Computed values

We ran PBEsol on In₂AlN₂As [P3m1, #156] (remark: doubtful: the cell is unstable against strain in DFT) and found that its elastic constant C11 is 152.0 GPa, its elastic constant C12 is 71.90 GPa, its elastic constant C13 is 31.14 GPa, its elastic constant C33 is 96.07 GPa and its elastic constant C44 is -46.70 GPa.

We ran PET-MAD-S 1.6 (machine-learned potential) on SrHfCu₂Sb₄ (strontium hafnium copper antimonide) [P4mm, #99] and found that its elastic constant C11 is 102.2 GPa, its elastic constant C12 is 51.99 GPa, its elastic constant C13 is 46.68 GPa, its elastic constant C33 is 70.79 GPa and its elastic constant C44 is -19.01 GPa.

We ran CHGNet 0.3.0 (machine-learned potential) on Bi₂O₂Te [I4/mmm, #139] (in the Bi₂O₂Se lattice) and found that its elastic constant C11 is 90.31 GPa, its elastic constant C12 is 72.26 GPa, its elastic constant C13 is 36.35 GPa, its elastic constant C33 is 60.47 GPa and its elastic constant C44 is -3.53 GPa.

We ran LDA on MgPbSe₂ (magnesium lead selenide) [P3m1, #156] (remark: doubtful: the cell is unstable against strain in DFT) and found that its elastic constant C11 is 47.85 GPa, its elastic constant C12 is 29.59 GPa, its elastic constant C13 is 31.78 GPa, its elastic constant C33 is 67.61 GPa and its elastic constant C44 is -30.79 GPa.